DFT results

When the isolated neutral Ca–Pt diatomic system (lowest electronic state found, positive if the Pt end is positive) is calculated with scalar-relativistic r2SCAN, the dipole moment at R = 1.3 Å is -5.39 D, the dipole moment at R = 1.4 Å is -5.63 D, the dipole moment at R = 1.5 Å is -5.70 D, the dipole moment at R = 1.6 Å is -5.75 D, the dipole moment at R = 1.8 Å is -6.06 D and the dipole moment at R = 2 Å is -6.66 D.
When the isolated neutral Na–Mg diatomic system (lowest electronic state found, positive if the Mg end is positive) is calculated with scalar-relativistic r2SCAN, the dipole moment at R = 2.4 Å is -1.19 D, the dipole moment at R = 2.6 Å is -1.38 D, the dipole moment at R = 2.8 Å is -1.49 D and the dipole moment at R = 3 Å is -1.53 D.
When gaseous ZrCl3(dmp) (dmp: 3-dimethylaminopropyl) is calculated with PBE0-D3(BJ), the molecular dipole moment is 6.14 D, the HOMO energy, E_HOMO is -7.35 eV, the calculated ε_LUMO − ε_HOMO is 5.59 eV, the vibrational zero-point energy is 451.2 kJ/mol, the absolute entropy at 298 K (standard state) is 495 J/(mol K) and the harmonic vibrational frequency of the most intense IR band is 381 cm^-1.
When gaseous GaEt3(OH2) is calculated with PBE0-D3(BJ), the molecular dipole moment is 2.51 D, the HOMO energy, E_HOMO is -6.44 eV, the calculated ε_LUMO − ε_HOMO is 5.71 eV, the vibrational zero-point energy is 574.5 kJ/mol, the absolute entropy at 298 K (standard state) is 498 J/(mol K) and the harmonic vibrational frequency of the most intense IR band is 445 cm^-1.
When gaseous Ni(CO)2(N2) (name: dicarbonyl(dinitrogen)nickel) is calculated with ωB97M-V without VV10//ωB97X-D3(BJ), the electric dipole moment is 1.37 D.
When gaseous HOSiH2OSiH2OSiH2OH is calculated with ωB97X-D3(BJ), the electric dipole moment is 2.41 D.
When gaseous SiF3(OCH2CF3) (name: trifluoro(2,2,2-trifluoroethoxy)silane) is calculated with ωB97M-V without VV10//ωB97X-D3(BJ), the electric dipole moment is 2.23 D.
We ran scalar-relativistic r2SCAN on the isolated neutral Cr–Ba diatomic system (lowest electronic state found, positive if the Ba end is positive) and found that its dipole moment at R = 0.7 Å is 0.97 D, its dipole moment at R = 0.8 Å is 2.34 D, its dipole moment at R = 0.9 Å is 2.12 D, its dipole moment at R = 1 Å is 2.26 D, its dipole moment at R = 1.1 Å is 1.99 D and its dipole moment at R = 1.2 Å is 0.69 D.
We ran PBE0-D3(BJ) on gaseous Y(SiH3)Cl2 and found that its molecular dipole moment is 1.24 D, its HOMO energy, E_HOMO is -6.93 eV, its calculated ε_LUMO − ε_HOMO is 4.12 eV, its vibrational zero-point energy is 65.3 kJ/mol, its absolute entropy at 298 K (standard state) is 395 J/(mol K) and its harmonic vibrational frequency of the most intense IR band is 839 cm^-1.
When the isolated neutral Li–Zr diatomic system (lowest electronic state found, positive if the Zr end is positive) is calculated with scalar-relativistic r2SCAN, the dipole moment at R = 1.4 Å is 1.08 D, the dipole moment at R = 1.5 Å is 0.61 D, the dipole moment at R = 1.6 Å is 0.19 D, the dipole moment at R = 1.8 Å is -1.18 D, the dipole moment at R = 2 Å is -0.59 D and the dipole moment at R = 2.2 Å is -2.19 D.
When gaseous S(OtBu)2 is calculated with PBE0-D3(BJ), the molecular dipole moment is 1.15 D, the HOMO energy, E_HOMO is -6.01 eV, the calculated ε_LUMO − ε_HOMO is 5.81 eV, the vibrational zero-point energy is 664.4 kJ/mol, the absolute entropy at 298 K (standard state) is 478 J/(mol K) and the harmonic vibrational frequency of the most intense IR band is 877 cm^-1.
We ran PBE0-D3(BJ) on gaseous TaCl4(NH2) and found that its molecular dipole moment is 2.25 D, its HOMO energy, E_HOMO is -8.74 eV, its calculated ε_LUMO − ε_HOMO is 5.41 eV, its vibrational zero-point energy is 82.4 kJ/mol, its absolute entropy at 298 K (standard state) is 406 J/(mol K) and its harmonic vibrational frequency of the most intense IR band is 364 cm^-1.
When gaseous Si(OMe)2(OEt) (name: ethoxodimethoxosilicon) is calculated with ωB97M-V without VV10//ωB97X-D3(BJ), the electric dipole moment is 0.37 D.
When gaseous Ir(NMe2)3 (name: tris(dimethylamido)iridium) is calculated with ωB97M-V without VV10//ωB97X-D3(BJ), the electric dipole moment is 0.00 D.
When gaseous SI is calculated with PBE0-D3(BJ) (remark: spin-orbit coupling is treated only roughly), the molecular dipole moment is 1.06 D, the HOMO energy, E_HOMO is -6.71 eV, the calculated ε_LUMO − ε_HOMO is 2.27 eV, the vibrational zero-point energy is 2.5 kJ/mol, the absolute entropy at 298 K (standard state) is 252 J/(mol K) and the harmonic vibrational frequency of the most intense IR band is 418 cm^-1.
When gaseous CF2ClCF2Cl (name: 1,2-dichlorotetrafluoroethane) is calculated with ωB97M-V without VV10//ωB97X-D3(BJ), the electric dipole moment is 0.00 D and the static electronic polarizability (αxx + αyy + αzz)/3 is 8.64 Å3.
When gaseous Co(MeCp)(CO)2 (name: dicarbonyl(methylcyclopentadienyl)cobalt) is calculated with ωB97M-V without VV10//ωB97X-D3(BJ), the electric dipole moment is 2.34 D.
We ran PBE0-D3(BJ) on gaseous [TaMe5]2 and found that its molecular dipole moment is 0.01 D, its HOMO energy, E_HOMO is -7.05 eV, its calculated ε_LUMO − ε_HOMO is 5.66 eV, its vibrational zero-point energy is 919.1 kJ/mol, its absolute entropy at 298 K (standard state) is 758 J/(mol K) and its harmonic vibrational frequency of the most intense IR band is 3090 cm^-1.
When gaseous MnCp(CO)2(NCMe) (NCMe: acetonitrile) is calculated with PBE0-D3(BJ), the molecular dipole moment is 5.76 D, the HOMO energy, E_HOMO is -5.52 eV, the calculated ε_LUMO − ε_HOMO is 4.95 eV, the vibrational zero-point energy is 395.4 kJ/mol, the absolute entropy at 298 K (standard state) is 482 J/(mol K) and the harmonic vibrational frequency of the most intense IR band is 2017 cm^-1.
When gaseous BCl2SiH2Cl is calculated with ωB97X-D3(BJ), the electric dipole moment is 1.04 D.
We ran ωB97M-V without VV10//ωB97X-D3(BJ) on gaseous Ni(CO)3(SMe2) (name: tricarbonyl(dimethyl sulfide)nickel) and found that its electric dipole moment is 3.82 D.
We ran PBE0-D3(BJ) on gaseous TaEtF4 and found that its molecular dipole moment is 1.98 D, its HOMO energy, E_HOMO is -8.85 eV, its calculated ε_LUMO − ε_HOMO is 6.67 eV, its vibrational zero-point energy is 192.2 kJ/mol, its absolute entropy at 298 K (standard state) is 413 J/(mol K) and its harmonic vibrational frequency of the most intense IR band is 650 cm^-1.
When gaseous AlMe2Cl is calculated with PBE0-D3(BJ), the molecular dipole moment is 2.12 D, the HOMO energy, E_HOMO is -7.92 eV, the calculated ε_LUMO − ε_HOMO is 7.22 eV, the vibrational zero-point energy is 189.9 kJ/mol, the absolute entropy at 298 K (standard state) is 350 J/(mol K) and the harmonic vibrational frequency of the most intense IR band is 748 cm^-1.
We ran scalar-relativistic r2SCAN on an isolated pair of neutral K and Pb atoms (lowest electronic state found, positive if the Pb end is positive) and found that its dipole moment at R = 0.7 Å is -2.26 D, its dipole moment at R = 0.8 Å is -1.46 D, its dipole moment at R = 0.9 Å is -2.86 D, its dipole moment at R = 1 Å is -3.72 D, its dipole moment at R = 1.1 Å is -4.72 D and its dipole moment at R = 1.2 Å is -5.60 D.
When an isolated pair of neutral Te and Cs atoms (lowest electronic state found, positive if the Cs end is positive) is calculated with scalar-relativistic r2SCAN, the dipole moment at R = 1.4 Å is 2.65 D, the dipole moment at R = 1.5 Å is 0.66 D, the dipole moment at R = 1.6 Å is 0.88 D, the dipole moment at R = 1.8 Å is 1.04 D, the dipole moment at R = 2 Å is 2.43 D and the dipole moment at R = 2.2 Å is 4.74 D.
We ran scalar-relativistic r2SCAN on the isolated neutral F–W diatomic system (lowest electronic state found, positive if the W end is positive) and found that its dipole moment at R = 0.2 Å is -1.22 D, its dipole moment at R = 0.25 Å is -1.93 D, its dipole moment at R = 0.3 Å is -1.13 D, its dipole moment at R = 0.35 Å is 1.47 D, its dipole moment at R = 0.4 Å is 2.07 D and its dipole moment at R = 0.45 Å is -1.49 D.
When an isolated pair of neutral Ti and Kr atoms (lowest electronic state found, positive if the Kr end is positive) is calculated with scalar-relativistic r2SCAN, the dipole moment at R = 0.25 Å is 1.42 D, the dipole moment at R = 0.3 Å is 1.39 D, the dipole moment at R = 0.35 Å is 2.47 D, the dipole moment at R = 0.4 Å is 0.92 D, the dipole moment at R = 0.45 Å is 1.28 D and the dipole moment at R = 0.5 Å is 1.76 D.
When gaseous SiH2ClNHN(CH3)2 is calculated with ωB97X-D3(BJ), the electric dipole moment is 2.72 D.
We ran ωB97X-D3(BJ) on gaseous Mo(N(SiH3)2)F5 and found that its electric dipole moment is 4.90 D.
When gaseous As(SiH3) (name: (silyl)arsenic) is calculated with ωB97M-V without VV10//ωB97X-D3(BJ), the electric dipole moment is 0.17 D.
We ran rev-vdW-DF2 on gaseous InC9F6H16NO2, the monomer of In2(C7H10F6NO2)2(Me)4 (C7H10F6NO2 has SMILES COCCNCC([O-])(C(F)(F)F)C(F)(F)F) (from the crystal with space group P21/c, 2 formula units per primitive cell) and found that its electric dipole moment is 8.80 D and its lowest vibrational frequency in the harmonic approximation is 17 cm^-1.
We ran scalar-relativistic r2SCAN on the isolated neutral Li–Co diatomic system (lowest electronic state found, positive if the Co end is positive) and found that its dipole moment at R = 0.7 Å is 2.26 D, its dipole moment at R = 0.8 Å is 1.92 D, its dipole moment at R = 0.9 Å is 1.56 D, its dipole moment at R = 1 Å is -2.36 D, its dipole moment at R = 1.1 Å is -2.19 D and its dipole moment at R = 1.2 Å is -2.14 D.